Calculated properties

| Formula | Space group | Theory | Longitudinal speed of sound in a polycrystal [km/s] | Transverse speed of sound in a polycrystal [km/s] | Elastic Debye temperature [K] |
|---|---|---|---|---|---|
| K2NbO6Ti | Fm-3m | PET-OMAD-S (machine-learned potential) | 8.307 | 4.761 | 681.5 |
| AsAuBaSr | F-43m | MACE-MPA-0 (machine-learned potential) | 2.874 | 1.605 | 170.0 |
| Au2LaPt3 | Cmmm | GGA-PBEsol | 3.911 | 1.923 | 240.3 |
| Hf3OTa | Pm-3m | MACE-MPA-0 (machine-learned potential) | 4.427 | 2.012 | 262.0 |
| Bi4Pd3PtY4 | P-43m | r²SCAN | 3.910 | 2.119 | 240.8 |
| Au2Ba2Zn | Immm | GGA-PBEsol | 2.621 | 1.299 | 142.5 |
| AlO4Pt | Cmmm | GGA-PBEsol | 6.820 | 3.651 | 565.4 |
| Hf3NZr | Pm-3m | MACE-MPA-0 (machine-learned potential) | 4.365 | 2.252 | 285.2 |
| Al6CoNi3Ti2 | I4mm | GGA-PBEsol | 6.998 | 3.886 | 548.3 |
| TiCo4Ga | F-43m | SevenNet-0 (machine-learned potential) | 5.325 | 2.439 | 354.6 |
| Hf3SiO8 | P-43m | PET-OMAD-S (machine-learned potential) | 6.399 | 3.328 | 510.4 |
| Cu6S3Se | R3 | GGA-PBEsol | 4.420 | 1.899 | 259.3 |